First-principles data

Calculations on CsRbSr2Cl6 (Cmmm) with DFT (r2SCAN) (remark: doubtful: the cell and its end members may not have kept one structure) yield a ΔE_mix vs. P4/mbm CsSrCl3 and P4/mbm RbSrCl3 of 1.798 meV per atom.
Calculations on a Si(Ge) center in CuGeAsS (R3m, #160) (1 in 13) with PET-OMAD-S (machine-learned potential) yield an energy of substitution of -0.33 eV.
Calculations on the (100) face of PtPd6Ag2 intermetallic (C2/m, #12) (16.6 Å film) with DFT (r2SCAN) yield an avg. NN distance rNN of 2.736 Å, a z_max − z_min of the slab's atomic positions of 15.54 Å and a smallest interatomic separation of 2.667 Å.
With DFT (LDA), we obtain for a 2D slab of At2Br (C2, #5) (3 layers) an ionization potential of 6.16 eV.
With hybrid DFT (HSE06), we obtain for the (11-20) face of NiF3 (nickel fluoride) (R-3, #148) (7.2 Å film) an EA of 8.39 eV.
Calculations on Cu9Zn2Ge (copper zinc germanide) (P4/mmm, #123) with DFT (PBEsol) yield a DOS near EF (about ±0.4 eV) of 0.294 states/eV per atom.
With DFT (r2SCAN), we obtain for the (001) face of Nb8Ir intermetallic (Fmmm, #69) (13.7 Å film) an avg. NN distance rNN of 2.764 Å, a z_max − z_min of the slab's atomic positions of 11.41 Å and a smallest interatomic separation of 2.738 Å.
With DFT (r2SCAN), we obtain for a neutral H interstitial in Al4N3P (Cmc21) (48-atom cell, from the pure elements) a formation energy of 1.58 eV.